compound & space group & theory & result & experiment \\
\hline
BC8 carbon & - & PBEsol & a-axis length 4.452 Å & - \\
H4NBr & P-43m & r2SCAN & computed Eg 4.79 eV & - \\
ZrHf2S6 & C2/m & vdW-DF-cx & computed smallest direct gap 0.957 eV & - \\
zincblende cadmium sulfide & - & PBE & computed Eg 1.04 eV & band gap 2.5 eV (cubic, direct) \\